the gas-phase protolysis MoO2I2 + H2O2 → MoO2(OOH)I + HI by ωB97X-D3(BJ) => Mo-O bond length in the first product (bond formed by the reaction) 1.92 angstrom, MBO(Mo–O) for the new bond in the first product 1.05, charge on Mo in the first product from Hirshfeld population analysis 0.85 e, distance between the newly bonded H and I atoms in the second product 1.61 angstrom, Mayer bond order of the second product's new hydrogen–iodine bond 0.99